Simulation summary

- Sr₂MgBi₂ (Cmc2₁), (110)-oriented surface, 18.8 Å film: r²SCAN+D3(BJ)-ATM EA 2.3 eV